{"formula": "single Cl-for-O substitution in an amorphous oxide with cation composition In:Ga:Zn = 1:2:1", "case": "on the O site with neighbors Ga (1.84 Å), Ga (1.93 Å), In (2.10 Å) and Zn (2.30 Å) in the pristine host", "xc": "HSE", "remark": "a learned potential made the glass; not checked against measurements; one site in one model; includes a lasting rearrangement of the glass", "energy of the oxygen vacancy filling reaction with half a molecule of Cl₂ (defect charge 0 unfilled and +1 filled, Fermi level at the conduction band minimum, negative if favoured) [eV]": -0.87, "energy of the oxygen vacancy filling reaction with half a molecule of Cl₂ (defect charge +2 unfilled and +1 filled, Fermi level at the conduction band minimum, negative if favoured) [eV]": -1.61}
{"formula": "N_O in amorphous In-Zn oxide (In:Zn = 2:1)", "case": "O site, d(O–In) = 2.11, 2.14, 2.16 Å and d(O–Zn) = 2.39 Å in the defect-free cell", "xc": "DD-PBE0", "remark": "a learned potential made the glass; not checked against measurements, and a related check on crystals missed; one site in one model", "energy of the oxygen vacancy filling reaction with half a molecule of N₂ (defect charge 0 unfilled and -1 filled, Fermi level at the conduction band minimum, negative if favoured) [eV]": 1.27, "energy of the oxygen vacancy filling reaction with half a molecule of N₂ (defect charge +2 unfilled and -1 filled, Fermi level at the conduction band minimum, negative if favoured) [eV]": 2.66}
{"formula": "single F-for-O substitution in an amorphous oxide with cation composition In:Ga:Zn = 5:1:6", "case": "averaged across sites", "xc": "HSE", "remark": "a learned potential made the glass; not checked against measurements", "energy of the oxygen vacancy filling reaction with half a molecule of F₂ (defect charge 0 unfilled and +1 filled, Fermi level at the conduction band minimum, negative if favoured) [eV]": -4.28}
{"formula": "F occupying the oxygen site in a-InGaZnO₄", "case": "fourfold O site in the pristine host, with Ga at 2.02 Å and In at 2.11, 2.16 and 2.29 Å", "xc": "DD-PBE0", "remark": "a learned potential made the glass; not checked against measurements; one site in one model", "energy of the oxygen vacancy filling reaction with half a molecule of F₂ (defect charge 0 unfilled and +1 filled, Fermi level at the conduction band minimum, negative if favoured) [eV]": -4.38, "energy of the oxygen vacancy filling reaction with half a molecule of F₂ (defect charge +2 unfilled and +1 filled, Fermi level at the conduction band minimum, negative if favoured) [eV]": -4.49}
{"formula": "single F-for-O substitution in an amorphous oxide with cation composition In:Ga:Zn = 1:1:2", "case": "where the host O had bonds of 1.90, 2.08, 2.09 and 2.25 Å to Ga, Zn, In and Zn, respectively", "xc": "DD-PBE0", "remark": "a learned potential made the glass; not checked against measurements; one site in one model; includes a lasting rearrangement of the glass", "energy of the oxygen vacancy filling reaction with half a molecule of F₂ (defect charge 0 unfilled and +1 filled, Fermi level at the conduction band minimum, negative if favoured) [eV]": -3.20, "energy of the oxygen vacancy filling reaction with half a molecule of F₂ (defect charge +2 unfilled and +1 filled, Fermi level at the conduction band minimum, negative if favoured) [eV]": -4.22}
{"formula": "single N-for-O substitution in an amorphous oxide with cation composition In:Ga:Zn = 1:4:1", "case": "O site with Ga–O = 1.82 Å, Zn–O = 1.96 Å and In–O = 2.08 Å before defect formation", "xc": "HSE", "remark": "a learned potential made the glass; not checked against measurements, and a related check on crystals missed; one site in one model", "energy of the oxygen vacancy filling reaction with half a molecule of N₂ (defect charge 0 unfilled and -1 filled, Fermi level at the conduction band minimum, negative if favoured) [eV]": 0.69, "energy of the oxygen vacancy filling reaction with half a molecule of N₂ (defect charge +2 unfilled and -1 filled, Fermi level at the conduction band minimum, negative if favoured) [eV]": -1.01}
{"formula": "F on O's site in amorphous In-Ga oxide (In:Ga = 2:1)", "case": "at an O site originally bonded to In at 2.08 Å, In at 2.14 Å, In at 2.15 Å, In at 2.40 Å", "xc": "HSE", "remark": "a learned potential made the glass; not checked against measurements; one site in one model", "energy of the oxygen vacancy filling reaction with half a molecule of F₂ (defect charge 0 unfilled and +1 filled, Fermi level at the conduction band minimum, negative if favoured) [eV]": -4.79, "energy of the oxygen vacancy filling reaction with half a molecule of F₂ (defect charge +2 unfilled and +1 filled, Fermi level at the conduction band minimum, negative if favoured) [eV]": -4.45}
{"formula": "Cl on O's site in amorphous In-Ga-Zn oxide (In:Ga:Zn = 2:3:1)", "case": "at an O site originally bonded to Ga at 1.88 Å, Ga at 2.02 Å, Zn at 2.12 Å, In at 2.22 Å", "xc": "DD-PBE0", "remark": "a learned potential made the glass; not checked against measurements; one site in one model", "energy of the oxygen vacancy filling reaction with half a molecule of Cl₂ (defect charge 0 unfilled and +1 filled, Fermi level at the conduction band minimum, negative if favoured) [eV]": -1.12, "energy of the oxygen vacancy filling reaction with half a molecule of Cl₂ (defect charge +2 unfilled and +1 filled, Fermi level at the conduction band minimum, negative if favoured) [eV]": -1.47}
{"formula": "single F-for-O substitution in an amorphous oxide with cation composition In:Ga:Zn = 3:1:2", "case": "In–O bond distances of 2.03, 2.05 and 2.08 Å at this oxygen site before the defect is introduced", "xc": "DD-PBE0", "remark": "a learned potential made the glass; not checked against measurements; one site in one model", "energy of the oxygen vacancy filling reaction with half a molecule of F₂ (defect charge 0 unfilled and +1 filled, Fermi level at the conduction band minimum, negative if favoured) [eV]": -3.94, "energy of the oxygen vacancy filling reaction with half a molecule of F₂ (defect charge +2 unfilled and +1 filled, Fermi level at the conduction band minimum, negative if favoured) [eV]": -5.64}
{"formula": "N_O in amorphous In-Ga oxide (In:Ga = 1:2)", "case": "oxygen position formerly bound to one gallium (1.82 Å) and two indium atoms (2.10, 2.21 Å)", "xc": "r²SCAN", "remark": "a learned potential made the glass; not checked against measurements, and a related check on crystals missed; one site in one model", "energy of the oxygen vacancy filling reaction with half a molecule of N₂ (defect charge 0 unfilled and -1 filled, Fermi level at the conduction band minimum, negative if favoured) [eV]": 0.23, "energy of the oxygen vacancy filling reaction with half a molecule of N₂ (defect charge +2 unfilled and -1 filled, Fermi level at the conduction band minimum, negative if favoured) [eV]": 0.03}
{"formula": "N on O's site in amorphous In-Ga-Zn oxide (In:Ga:Zn = 3:2:1)", "case": "at an O site originally bonded to Zn at 2.01 Å, In at 2.04 Å, In at 2.10 Å", "xc": "DD-PBE0", "remark": "a learned potential made the glass; not checked against measurements, and a related check on crystals missed; one site in one model", "energy of the oxygen vacancy filling reaction with half a molecule of N₂ (defect charge 0 unfilled and -1 filled, Fermi level at the conduction band minimum, negative if favoured) [eV]": 0.61, "energy of the oxygen vacancy filling reaction with half a molecule of N₂ (defect charge +2 unfilled and -1 filled, Fermi level at the conduction band minimum, negative if favoured) [eV]": 0.00}
{"formula": "single Cl-for-O substitution in an amorphous oxide with cation composition In:Ga:Zn = 4:1:1", "case": "fourfold O site in the pristine host, with Zn at 1.96 Å and In at 2.09, 2.14 and 2.20 Å", "xc": "HSE06 (relaxed in HSE06)", "remark": "a learned potential made the glass; not checked against measurements; one site in one model; includes a lasting rearrangement of the glass", "energy of the oxygen vacancy filling reaction with half a molecule of Cl₂ (defect charge 0 unfilled and +1 filled, Fermi level at the conduction band minimum, negative if favoured) [eV]": -1.78, "energy of the oxygen vacancy filling reaction with half a molecule of Cl₂ (defect charge +2 unfilled and +1 filled, Fermi level at the conduction band minimum, negative if favoured) [eV]": -1.19}
{"formula": "single Cl-for-O substitution in an amorphous oxide with cation composition In:Ga:Zn = 2:1:2", "case": "averaged across sites", "xc": "DD-PBE0", "remark": "a learned potential made the glass; not checked against measurements", "energy of the oxygen vacancy filling reaction with half a molecule of Cl₂ (defect charge 0 unfilled and +1 filled, Fermi level at the conduction band minimum, negative if favoured) [eV]": -1.31, "energy of the oxygen vacancy filling reaction with half a molecule of Cl₂ (defect charge +2 unfilled and +1 filled, Fermi level at the conduction band minimum, negative if favoured) [eV]": -2.25}
{"formula": "N_O in amorphous In-Ga oxide (In:Ga = 3:1)", "case": "fourfold O site in the pristine host, with Ga at 1.85 Å and In at 2.17, 2.31 and 2.32 Å", "xc": "r²SCAN", "remark": "a learned potential made the glass; not checked against measurements, and a related check on crystals missed; one site in one model", "energy of the oxygen vacancy filling reaction with half a molecule of N₂ (defect charge 0 unfilled and -1 filled, Fermi level at the conduction band minimum, negative if favoured) [eV]": 0.14, "energy of the oxygen vacancy filling reaction with half a molecule of N₂ (defect charge +2 unfilled and -1 filled, Fermi level at the conduction band minimum, negative if favoured) [eV]": 0.42}
{"formula": "F occupying the oxygen site in a-In₂O₃", "case": "In–O bond distances of 2.09, 2.14 and 2.17 Å at this oxygen site before the defect is introduced", "xc": "r²SCAN", "remark": "a learned potential made the glass; not checked against measurements; one site in one model", "energy of the oxygen vacancy filling reaction with half a molecule of F₂ (defect charge +2 unfilled and +1 filled, Fermi level at the conduction band minimum, negative if favoured) [eV]": -3.27}
{"formula": "single F-for-O substitution in an amorphous oxide with cation composition In:Ga:Zn = 2:1:1", "case": "O site, originally CN = 3 with r(O–Ga) = 1.83, 1.84 Å and r(O–Zn) = 2.03 Å", "xc": "HSE06 (relaxed in HSE06)", "remark": "a learned potential made the glass; not checked against measurements; one site in one model", "energy of the oxygen vacancy filling reaction with half a molecule of F₂ (defect charge 0 unfilled and +1 filled, Fermi level at the conduction band minimum, negative if favoured) [eV]": -4.57, "energy of the oxygen vacancy filling reaction with half a molecule of F₂ (defect charge +2 unfilled and +1 filled, Fermi level at the conduction band minimum, negative if favoured) [eV]": -3.83}